First-principles data

[PET-OMAD-S (machine-learned potential)] hexagonal RbScO2 (P6_3/mmc, No. 194), [1-100] axis strained uniaxially by +1%: lowest optical phonon at the zone centre (negative if imaginary) = 66.92 cm⁻¹
[PET-OMat-S (machine-learned potential)] orthorhombic V2Zn5In (C222, No. 21): lowest optical phonon at the zone centre (negative if imaginary) = 57.74 cm⁻¹